Simulation summary

compound, system, functional, remark, Zn 2p XPS binding energy shift vs. the mean over Zn atoms in the defect-free film [eV]
amorphous InGaZnO4 (cooled at 270 K/ps), "Zn atom (neighbours O at 1.93, 1.97, 1.98 and 2.04 Å; nearest metal Ga at 2.88 Å), defect-free, quenched sample 5", LAK ΔSCF on r²SCAN geometries, not checked against measurements; a learned potential made the glass, 0.57